{"compound": "Sr2LiAg3Al2Se8", "space_group": "P2", "method": "r²SCAN", "density of states within about 0.4 eV of the Fermi level [states/eV per atom]": 0.282}
{"compound": "YSc3Al2N6", "space_group": "C2/m", "system": "neutral Y_Sc defect (site 2 of 2), 36 atoms per supercell, pure elements as reference", "method": "optB86b-vdW", "remark": "doubtful: it includes the strain energy of another functional's geometry", "formation energy [eV]": 0.8}
{"compound": "Ta2C", "space_group": "Pnma", "method": "GGA-PBEsol", "density of states within about 0.4 eV of the Fermi level [states/eV per atom]": 0.260, "shear modulus (Hill average) [GPa]": 157.9, "Young's modulus (Hill average) [GPa]": 397.7, "Poisson's ratio (Hill average)": 0.259, "longitudinal speed of sound in a polycrystal [km/s]": 5.647, "transverse speed of sound in a polycrystal [km/s]": 3.219}
{"compound": "K2OsO2Cl4", "space_group": "I4/mmm", "system": "(101) surface, 5.4 Å thick film", "method": "GGA-PBEsol", "remark": "doubtful: the cells may differ in a second way, such as a distortion that only some of them made, so their differences needn't come from the stated change", "calculated band gap [eV]": 1.6}
{"compound": "Zr6RhAs2", "space_group": "P31m", "system": "neutral Zr vacancy (13-fold site), 27-atom cell, from the pure elements", "method": "GGA-PBEsol", "formation energy [eV]": 3.0}
{"compound": "SiGe", "space_group": "P4122", "system": "P_Si defect, sublattice concentration 1/32", "method": "TM", "remark": "doubtful: it includes the strain energy of another functional's geometry", "substitution energy [eV]": 0.3}
{"compound": "Y4PtSe2S", "space_group": "P2/m", "system": "neutral Vac_Pt defect, 32 atoms per supercell, pure elements as reference", "method": "vdW-DF2", "remark": "doubtful: it includes the strain energy of another functional's geometry", "formation energy [eV]": 3.0}
{"compound": "Ba3Y4O9", "space_group": "R3", "system": "Pb_Y defect (site 2 of 4), sublattice concentration 1/8", "method": "r²SCAN", "largest spin moment on one atom [μB]": 0.141}